DFT results

hybrid DFT (HSE06) predicts that NbCuB (P-62m) has a calculated band gap of 0.00 eV.